First-principles data

triclinic Ca7Mn8Si17O48 [P1] | r2SCAN+U | average volume per atom: 11.6 A^3/atom